Q: What does DFT (r2SCAN) give for RuRhMoW [Pmmm, no. 47]?
A: The phonon-limited resistivity at 300 K is 10.0 μΩ cm.

Q: What does DFT-PBEsol give for Al₂Pd₄YLu [P-6m2, no. 187]?
A: The volume is 18.0 Å³ per atom.

Q: What does LDA+U give for calcium perrhenate [P-3m1, no. 164] (remark: doubtful: it relaxed to a cell whose proportions differ from the given one's by over 8%)?
A: The volume is 14.2 Å³ per atom.

Task: estimate the DFT (r2SCAN) result for GaMn₂AgTe₄ [I-42m, no. 121].
Answer: hole mass (harmonic mean over directions) 0.650 m_e and largest spin moment on one atom 4.440 μB

Task: estimate the hybrid DFT (HSE06) result for AgNiCo [I4mm, no. 107] (remark: doubtful: the cell isn't fully relaxed).
Answer: magnetic moment 0.97 μB per atom

Task: estimate the LDA+SOC result for SnInSb [F-43m, no. 216] (on the lattice of AgSnSb).
Answer: density of states within about 0.2 eV of the Fermi level 0.580 states/eV per atom and mean Fermi velocity 10.19 10⁵ m/s

Q: What does DFT (r2SCAN) give for Ru5Pb3 [Cmmm]?
A: The density of states within about 0.2 eV of the Fermi level is 0.603 states/eV per atom, the spin polarisation near the Fermi level is 44.48 % and the largest spin moment on one atom is 2.169 μB.

Q: What does PET-OMAD-S (machine-learned potential) give for BaBi2O6 [P-31m]?
A: The elastic constant C44 is 24.56 GPa, the Poisson's ratio (Hill average) is 0.335, the longitudinal speed of sound in a polycrystal is 3.887 km/s, the transverse speed of sound in a polycrystal is 1.935 km/s and the elastic Debye temperature is 249.4 K.

Q: What does TPSS give for Au₂Na₄PSb [Amm2, no. 38]?
A: The calculated band gap is 0.42 eV.

Task: estimate the BEEF-vdW result for SnRuCa [P4/nmm, no. 129].
Answer: formation energy -0.38 eV per atom

Q: What does MS2 give for LaBa₂AsO₆ [Fm-3m, no. 225] (remark: doubtful: it includes the strain energy of another functional's geometry)?
A: The formation energy is -2.74 eV per atom.

Task: estimate the DFT-PBEsol result for AlCuLa₄ [P4/mmm, no. 123].
Answer: lowest optical phonon at the zone centre (negative if imaginary) 40.58 cm⁻¹